| compound | system | functional | density of states within about 0.2 eV of the Fermi energy [states/eV per atom] |
|---|---|---|---|
| ZrTaSi | (001) film, about 7 Å thick (on the ordered crystal's own axes), with Nb for the outermost Zr | HSE06 | 0.298 |